{"compound": "low-density a-InGaZnO4 (ρ = 5.53 g/cm³)", "system": "O atom (neighbours Zn at 1.95 Å (which has 4 O), In at 2.08 Å (5 O), In at 2.08 Å (5 O); 3.44 Å from the defect) at an O vacancy holding one H (charge 0; as H on metal; the missing O was bonded to 3 In and 1 Ga; nearest metals In at 1.9 Å, Zn at 2.1 Å, In at 2.3 Å, Ga at 3.0 Å and Ga at 3.5 Å)", "method": "LAK on r²SCAN geometries", "remark": "a learned potential made the glass; this form is never the stable one in HSE06", "net s spin on the atom (in its PAW sphere) [electrons]": 0.006, "net p spin on the atom (in its PAW sphere) [electrons]": 0.055}